Q: What does r2SCAN+rVV10 give for a surface Ge atom (bonded to H and 2 Ge, and to Cl of the adsorbate; level with the adsorbate-free surface's top heavy atom; one of 2 alike) beside reacted Cl2 (split into 2 × Cl (on Ge)) on dimerized Ge(100) (2×1) with a monolayer of H, one on each dimer atom (coverage 0.78 per nm²) (remark: other products may be lower)?
A: The bond length Ge-H is 1.53 Å, the bond length Ge-Ge is 2.43 Å and the bond length Ge-Cl (to the adsorbate) is 2.19 Å.